Simulation summary

β-Ga<sub>2</sub>O<sub>3</sub> (space group C2/m), vacancy-magnesium pair (v<sub>Ga</sub>–Mg<sub>Ga</sub>), on the 4-fold O-coordinated Ga site (mean Ga–O 1.84 Å) and the 6-fold O-coordinated Ga site (mean Ga–O 2.00 Å), magnetic moment 1 μB in the +1 charge state and 2 μB in the 0 state, metastable configuration for charges +1 and 0 by DFT (r2SCAN) (remark: the same atoms are lower as another defect; may be a broken-symmetry spin state; one charge is never the lowest (negative U); the pair isn't bound at some charges) => mass-weighted displacement ΔQ between charge states +1 and 0 2.30 amu^½ Å, largest atomic displacement between the +1 and 0 charge states 0.15 Å
amorphous indium gallium oxide with an atomic In:Ga ratio of 1:5, O atom (bonded to 1 In and 2 Ga; 3.60 Å from the defect) at an O vacancy with one H 2.9 Å away (charge -1; as H on metal; the missing O was bonded to 4 Ga; the metals nearest to the vacant site are Ga at 1.4 Å, Ga at 1.5 Å, Ga at 2.4 Å, Ga at 3.5 Å and Ga at 3.8 Å) by HSE06 on r2SCAN geometries (remark: such values missed their lab check; a learned potential made the glass; metals trap two of the electrons, and in HSE06 such forms are almost never as stable as charge +1) => C_Q(¹⁷O) 5.97 MHz
pristine W(110), Al atom (bonded to 4 W of the surface) of the adsorbed product of the step AlMe* → Al* + Me* (earlier: AlMe3 monomer dissociates at its bond to Me, then the fragment gives Me to the face), adsorption density 0.88 nm⁻² by RPBE ΔSCF on r2SCAN+rVV10 geometries (remark: its lab check passed, but had no case like this; its calibration, in a metal, may not carry over; the product may have lower forms) => Al 2p3/2 BE (vs. E<sub>F</sub>, one-point calibration to experiment) 71.70 eV
the reaction Cu(acac)2* → Cu(CH3C(O)CHC(CH2)O)(acac)* + H* on Al/Cu-terminated η2-CuAl(001) (axes b < c < a), acac: acetylacetonate by harmonic transition-state theory on RPBE//rev-vdW-DF2 (remark: it probably has a faster way to split) => log10 of the rate constant of the forward reaction in s⁻¹ at 200 °C 3.5, log10 of the rate constant of the forward reaction in s⁻¹ at 300 °C 4.8, log10 of the rate constant of the forward reaction in s⁻¹ at 400 °C 5.8, log10 of the reverse reaction rate per site in s⁻¹ at unit coverages and 300 °C 2.6, log10 of the probability of reaction per surface impingement from the gas at 300 °C 0.0